DFT results

* lithium lanthanum rhodium antimonide LiLaRhSb in F-43m: PET-OMAD-S (machine-learned potential) (remark: without LO-TO splitting) ω_max(Γ) 283 cm^-1
* Se4I4Br3Cl in P1: GW (G0W0@r2SCAN) theoretical E_gap 2.10 eV